First-principles data

an O vacancy holding two H in amorphous InGaZnO4 of low density (5.24 g/cm³), mean over sites | HISS + transition-state theory with r2SCAN prefactors (remark: a learned potential made the glass; not checked against measurements) | log₁₀ Γ (Γ in s⁻¹), minimum-barrier H hop between metal sites, charge 0, T = 100 °C 1.5 | log₁₀ Γ (Γ in s⁻¹), minimum-barrier H hop between metal sites, charge 0, T = 250 °C 4.8 | log₁₀ Γ (Γ in s⁻¹), minimum-barrier H hop between metal sites, charge 0, T = 400 °C 6.6